First-principles data

TlAlPAs (010) (Pm, no. 6) (slab thickness = 14.6 Å) was studied in PBE, where its γ_surf equals 0.40 J/m2.